With r²SCAN+rVV10, we obtain for the band of the O-H stretch of hydrogen-bonded OH2 bonded to Al (the 5th highest in wavenumber of 6 such; one mode per cell) on AlN(0001), with OH on three in four of the top Al atoms and H2O on the rest (1.0 nm² cell) (remark: the slab has an unscreened polarization field; noisy force constants) a harm. freq. of 2664 cm-1 and a harmonic wavenumber ν̃ of the deuterated analogue (D instead of H) of 1952 cm-1.